Calculated properties

r²SCAN predicts that hexagonal N₄Si₂W (P6₃/mmc, #194) (remark: or more) has a largest principal value of the conduction-band effective mass tensor of 50 m₀. r²SCAN, from the Fermi surface predicts that MoP3 (Pnma) has a ⟨ωp⟩ of 2.71 eV. r²SCAN gives rhombohedral H₆NaTcZr (R3̄m, #166) a magnetic moment of 0.00 μB/atom. r²SCAN+rVV10 predicts that monoclinic BrClI (C2/m, #12) has a magnetic moment of 0.00 μB/atom.